DFT results

compound	system	method	remark	result
amorphous HfO₂ with 6.7 OH/nm²	reaction O-H* + HfCl4 → O-HfCl3* + HCl at a full inhibitor layer of p-toluidine (bound by toluidine + OH* → C7H8N* + H2O; 4.2 per nm²), 1.19 nm² cell, gas at 10 Pa	transition-state theory on r2SCAN+rVV10	not checked against measurements; an unconfirmed saddle; one patch of a glass that a learned potential made; other bonds change too; with estimated vibrations	log10 A (s⁻¹), reaction from the adsorbed state, 250 °C 11.4; log10 of the rate constant from the adsorbed state in s⁻¹ at 250 °C -4.3
bare W(110)	reaction MoCl5 → MoCl5* (between the inhibitors) at a full inhibitor layer of pinacolborane (bound by HBpin → BC6H12O2* + ½ H2; 2.7 per nm²), 1.48 nm² cell, gas at 10 Pa	transition-state theory on r2SCAN+rVV10	not checked against measurements; each molecule is taken to wait as the bound ion; from a constrained structure, not a true saddle; the adsorbed precursor is ionized, so this holds only at about one per cell; the inhibitors move aside, over an unknown barrier; the top may be a constrained point on the way into the layer; with estimated vibrations	log10 A (s⁻¹), reaction from the adsorbed state, 400 °C 12.2; log10 of the rate constant from the adsorbed state in s⁻¹ at 400 °C 3.7
clean Cu(111) surface	reaction Hf(OiPr)4 → C12H27HfO4* + H* (by C-H scission; Hf(OiPr)4 = tetraisopropoxohafnium) at a full inhibitor layer of butanethiol (bound by BuSH → C4H9S* + ½ H2; 6.1 per nm²), 1.48 nm² cell, gas at 10 Pa	transition-state theory on r2SCAN+rVV10	not checked against measurements; a surface atom is drawn up, over an unknown barrier; from a constrained structure, not a true saddle; with estimated vibrations	log10 A (s⁻¹), reaction from the adsorbed state, 250 °C 12.5; log10 of the rate constant from the adsorbed state in s⁻¹ at 250 °C -21.0; log10 of the fraction of impinging molecules that react at 250 °C -35.4
clean (100) surface of TiN	reaction [C5H4N]* + Mo(cht)(CO)3 → [C5H4N]Mo(cht)(CO)2* + CO (Mo(cht)(CO)3 = tricarbonyl(cycloheptatriene)molybdenum) at a full inhibitor layer of pyridine (bound by pyridine → C5H4N* + ½ H2; 4.5 per nm²), less one molecule per cell,, 1.78 nm² cell, gas at 10 Pa	transition-state theory on r2SCAN+rVV10	not checked against measurements; a spectator ligand has slipped on or left its metal; its electronic state is in doubt; with estimated vibrations	log10 A (s⁻¹), reaction from the adsorbed state, 250 °C 10.8; log10 of the rate constant from the adsorbed state in s⁻¹ at 250 °C -14.9
SiOCH model surface of methylated a-SiO₂ (2.8 Si-CH₃/nm², 1.4 OH/nm²)	reaction O-H* + Si(nBu)(OH)3 → O-Si(nBu)(OH)2* + H2O (Si(nBu)(OH)3 = butyltrihydroxysilane), 1.45 nm² cell, gas at 10 Pa	transition-state theory on r2SCAN+rVV10	this method missed its lab check on sticking probabilities; one patch of a glass that a learned potential made; the slab may have a lower form	log10 A (s⁻¹), reaction from the adsorbed state, 250 °C 11.7; log10 of the rate constant from the adsorbed state in s⁻¹ at 250 °C -1.2
clean Ru(0001) surface	reaction [C4H8S]H* + RuO4 → [C4H8S]ORuO2(OH)* at a full inhibitor layer of butanethiol (bound by BuSH → C4H9S* + ½ H2; 5.7 per nm²), 1.57 nm² cell, gas at 10 Pa	transition-state theory on r2SCAN+rVV10	not checked against measurements; each molecule is taken to wait as the bound ion; the adsorbed precursor is ionized, so this holds only at about one per cell; with estimated vibrations	log10 A (s⁻¹), reaction from the adsorbed state, 250 °C 10.9; log10 of the rate constant from the adsorbed state in s⁻¹ at 250 °C -1.7